Computed values

According to a fit to the RPA's screening (on r²SCAN's bands), ZnIBr3 (Fddd, orthorhombic) has an inverse range of the screening of 1.14 Å⁻¹.